Computed values

When a sheet of hexagonal boron monophosphide (No. 194) (layer count 5) is calculated with rev-vdW-DF2, the IP is 5.33 eV.